Compound	Space group	Case	Functional	Remark	Highest zone-center phonon frequency [cm⁻¹]
CoIrMn2Ge2	P-6m2, No. 187	-	SevenNet-l3i5 (machine-learned potential)	without LO-TO splitting	265
GeSi2C2Sn	I-4m2, No. 119	-	PET-MAD-S 1.6 (machine-learned potential)	without LO-TO splitting	671
Zn5S2SeTe2	Imm2, No. 44	-	PBE	without LO-TO splitting	281
Zr2HfN3	P-3m1, No. 164	-	PET-OMat-S (machine-learned potential)	without LO-TO splitting	508
AlZnMn2	P4/mmm, No. 123	-	PBEsol	without LO-TO splitting	323
ZnSnSe2	R3m, No. 160	-	PBE+D3(BJ)	without LO-TO splitting	242
CrMo3N4	P-6m2, No. 187	-	SevenNet-l3i5 (machine-learned potential)	without LO-TO splitting	607
PtSnS4	Imma, No. 74	-	SevenNet-0 (machine-learned potential)	without LO-TO splitting	329
Na2KCl3	Immm, No. 71	-	PET-OMat-S (machine-learned potential)	without LO-TO splitting	197
SnAlAu2	P-6m2, No. 187	-	PBEsol	without LO-TO splitting	209
NiPdSi2	P21/m, No. 11	-	PBE	without LO-TO splitting	380
MoWSi4	Cmmm, No. 65	-	MACE-MPA-0 (machine-learned potential)	without LO-TO splitting	394
VMnN2	R-3m, No. 166	-	SevenNet-l3i5 (machine-learned potential)	without LO-TO splitting	586
C	R-3m	sheet, 1 layer	optB86b-vdW	doubtful: differences from other cells or methods may come from unequal k-meshes, smearings or other settings; without LO-TO splitting	1565
RuNiGeSi	P21	-	PET-OMat-S (machine-learned potential)	without LO-TO splitting	358
YSc2In2N5	C2/m	-	r2SCAN	without LO-TO splitting	593